crystal; symmetry; case; theory; remark; boron-11 hyperfine tensor eigenvalue closest to zero [MHz]; principal ¹¹B hyperfine coupling constant with the second-largest absolute value [MHz]; largest-magnitude principal value of the ¹¹B hyperfine tensor [MHz]; core polarisation term of the ¹¹B isotropic HFCC [MHz]
BN; F-43m; C on B's site next to a vacancy of N, charge +1, spin 1/2, about C3v symmetry, nucleus: B with 4 N at 1.56 to 1.57 Å, 5.25 Å from the atom with the most spin, mean of 3 alike; HSE06; in a test radical the isotropic part was over 25% off the all-electron value; 2.20; 2.23; 3.81; -0.32